DFT results

1. P21/c-phase ZrO2 with 12.5% of cation sites Y, 6.25% of cation sites Ge and 3.12% of O sites vacant to compensate charge, fully relaxed, single Zr26Y4Ge2O62 SQS: r2SCAN+rVV10 CN_eff(Y) 6.4, mean bond distance of Y to its bonded neighbours 2.254 Å, CN_eff(Zr) 6.3, mean bond distance of Zr to its bonded neighbours 2.128 Å, CN_eff(Ge) 5.7, mean bond distance of Ge to its bonded neighbours 1.906 Å
2. HfO2 in the tetragonal P42/nmc structure with Y replacing 6.25% of the cations, charge-balanced by vacancies on 1.56% of the O sites, fully relaxed, single Hf30Y2O63 SQS: r2SCAN+rVV10 CN_eff(Y) 7.7, mean bond distance of Y to its bonded neighbours 2.312 Å, CN_eff(Hf) 6.7, mean bond distance of Hf to its bonded neighbours 2.142 Å, CN_eff(O) 3.4, mean bond distance of O to its bonded neighbours 2.150 Å